DFT results

Crystal & System & Functional & Remark & Result \\
\hline
single gas-phase pair of neutral Ca and Hg atoms & most stable electronic state found within the spin-unrestricted approach & scalar-relativistic r2SCAN & - & net number of unpaired spins at a separation of 2.2 Å 2; net number of unpaired spins at a separation of 2.4 Å 2; net number of unpaired spins at a separation of 2.6 Å 0.00; net number of unpaired spins at a separation of 2.8 Å 0.00; net number of unpaired spins at a separation of 3 Å 0.00; net number of unpaired spins at a separation of 3.25 Å 0.00 \\
polar orthorhombic (Pca21) ZrO₂ with Sc on 6.25% of the cation sites and compensating vacancies on 1.56% of the O sites & (111) film, +1% biaxial strain, Zr₃₀Sc₂O₆₃ SQS cell, homogeneous polarization switching via the tetragonal phase & LDA & not checked against measurements & energy barrier to polarisation reversal, ΔE_b 25.7 meV per formula unit; relative energy of the reversed state (initial state = 0, dopants not redistributed) 5.4 meV per formula unit; P_sp (half the switching charge along c) 49.8 μC cm⁻² \\
amorphous-phase Ga₂O₃ & Ga atom (neighbours O at 1.85, 1.89 and 1.98 Å; nearest metal Ga at 3.14 Å; 2.42 Å from the defect) with the most spin in its sphere at an O vacancy holding one H (charge 0; as H on metal; the missing O was bonded to 3 Ga; nearest metals Ga at 2.2 Å, Ga at 2.4 Å, Ga at 2.6 Å, Ga at 3.1 Å and Ga at 3.3 Å) & LAK on r2SCAN geometries & not checked against measurements; a learned potential made the glass; the isotropic part lacks core polarization; this form is never the stable one in HSE06 & ⁶⁹Ga isotropic HFC constant 4605 MHz; principal ⁶⁹Ga hyperfine coupling constant of smallest magnitude 4517 MHz; intermediate-magnitude principal value of the ⁶⁹Ga hyperfine tensor 4519 MHz; gallium-69 principal hyperfine parameter A of largest magnitude 4779 MHz \\
the gas-phase dissociative electron attachment e⁻ + Mo(O)HCl → Mo(O)H⁻ + Cl & - & r2SCAN-D4//ωB97X-D3(BJ) & not checked against measurements; a ground state's spin is unsure & thermochemical threshold at 0 K 3.43 eV \\